Calculated properties

We ran HSE06 on Ba₂CuMoO₆ [Cmc2₁] (temperature: 300) and found that its Γ_4ph/Γ_total of heat-carrying modes (300 K, BTE, HSE06) is 8.0 % and its phonon mean free path at 50% cumulative lattice thermal conductivity at 300 K (BTE, HSE06) is 11.9 nm.
We ran HSE06 on Mg4CuAg3Sb4 [I-4m2] (temperature: 300) and found that its Γ_4ph/Γ_total of heat-carrying modes (300 K, BTE, HSE06) is 17.9 % and its phonon mean free path at 50% cumulative lattice thermal conductivity at 300 K (BTE, HSE06) is 9.0 nm.
When delafossite CuFeO2 [R-3m] (temperature: 300) is calculated with HSE06, the Γ_4ph/Γ_total of heat-carrying modes (300 K, BTE, HSE06) is 9.5 % and the phonon mean free path at 50% cumulative lattice thermal conductivity at 300 K (BTE, HSE06) is 119.7 nm.
When CuMnF₆ [P1̄] (temperature: 300) is calculated with HSE06, the Γ_4ph/Γ_total of heat-carrying modes (300 K, BTE, HSE06) is 18.0 % and the phonon mean free path at 50% cumulative lattice thermal conductivity at 300 K (BTE, HSE06) is 10.1 nm.